DFT results

With HSE06 hybrid DFT, we obtain for C on Si's site near the interface of SiO2 on the polar faces of 4H-SiC (0.9 Å into the amorphous SiO2 from interface 2, the C face, (000-1), of 4H-SiC against SiO2, at a site bonded to 1 C + 3 O) (remark: one site in one model; one charge is only metastable; this method missed its lab check) a transition level above valence band of 4H-SiC (0/-1) of 5.10 eV, a transition level below conduction band of 4H-SiC (0/-1) of -1.97 eV, a transition level above valence band of amorphous SiO2 (0/-1) of 7.42 eV, a transition level below conduction band of amorphous SiO2 (0/-1) of 0.06 eV, a transition level above valence band of 4H-SiC (0/-2) of 4.47 eV and a transition level below conduction band of 4H-SiC (0/-2) of -1.34 eV.